Simulation summary

[HSE06] Hf2OZr in #52, (110) surface plane, t_film = 9.4 Å: density of states within about 0.2 eV of the Fermi level = 0.518 states/eV per atom
[PBEsol] Pt4ScSr2Zn3 in #115, neutral Zn antisite on the Sc site (ZnSc), simulation box of 40 atoms: density of states within about 0.4 eV of the Fermi level = 0.394 states/eV per atom